## titanium disulfide (P6₃mc), freestanding sheet, number of layers: 1
r2SCAN results
VBM depth below vacuum: 6.02 eV

## rhodium(III) bromide, freestanding sheet
r2SCAN+D3(BJ)-ATM results
VBM depth below vacuum: 6.41 eV

## PbInClI₂, freestanding sheet
r2SCAN results
VBM depth below vacuum: 5.81 eV

## PbCs₂Cl₂Br₂(100) surface (I4/mmm), 11.2 Å thick film
HSE06 results
VBM depth below vacuum: 5.99 eV

## AlCa₂GeAs(010) surface (P2₁/m), 12.7 Å thick film
HSE06 results
VBM depth below vacuum: 3.93 eV

## Zn₂HgS₃(010) surface (Cmc2₁), 10.2 Å thick film
HSE06 results
VBM depth below vacuum: 6.21 eV

## CrCdTlCl₆(112̄0) surface (P312), 9.7 Å thick film
r2SCAN+rVV10 results
VBM depth below vacuum: 7.19 eV

## Fr₂Te₃(110) surface (Cmc2₁), 6.9 Å thick film
HSE12 results
VBM depth below vacuum: 4.53 eV

## Ti₂V₂O₇(010) surface (P1̄), 10.0 Å thick film
r2SCAN+rVV10 results
VBM depth below vacuum: 5.59 eV

## LuNaO₂(112̄0) surface (R3̄m), 9.9 Å thick film
HSE06 results
VBM depth below vacuum: 5.09 eV

## barium thioaluminate(100) surface (P4/nbm), 3.8 Å thick film
PBEsol results
VBM depth below vacuum: 5.89 eV

## CuCoLa₂O₆(112̄0) surface (R3̄), 8.2 Å thick film
r2SCAN+rVV10 results
remark: doubtful
VBM depth below vacuum: 5.59 eV